First-principles data

Within DFT-PBEsol, TiTaCSn (P3m1) is found to have a ΔE_f of 0.60 eV/atom. Within DFT-PBEsol, Mg2AsF (No. 166) (at a pressure of 10 GPa) is found to have a cell volume per atom of 14.4 Å³ per atom. Within DFT-PBE, MgCdZnS3 (No. 156) is found to have an elastic modulus C13 of 37.72 GPa, an elastic modulus C33 of 103.3 GPa, an elastic modulus C44 of 18.08 GPa, a Poisson's ratio (Hill) of 0.336, a longitudinal sound velocity v_l (polycrystalline) of 4.918 km s⁻¹ and a polycrystalline shear wave velocity of 2.442 km s⁻¹. Within PET-OMat-S (machine-learned potential), TaNbMoP3 (No. 38) is found to have a cell volume per atom of 15.5 Å³ per atom. Within PET-OMat-S (machine-learned potential), GeScBiTe4 (Cccm) is found to have a cell volume per atom of 32.0 Å³ per atom. Within DFT-PBEsol, AuNiPdSn (No. 156) is found to have a cell volume per atom of 16.6 Å³ per atom. Within PBE+D3(BJ), Pt2S2SeTe (No. 8) (uniaxial ε_[010] = -3%, ε_⊥ = 0) is found to have an average nearest-neighbor distance of 2.463 Å, a min. S–1NN distance of 2.391 Å and a longest S–X distance (X = first-shell neighbor) of 2.488 Å. Within DFT-PBE, BaSrHfSnO6 (No. 82) is found to have a computed minimum direct band gap of 3.772 eV.